DFT results

At the r2SCAN meta-GGA level, Fe3NiSi in P213 shows a ΔH_f of -0.25 eV per atom. According to r2SCAN meta-GGA, Sr2AgIn4Ga3 in P-4m2 has a ΔH_f of -0.41 eV per atom.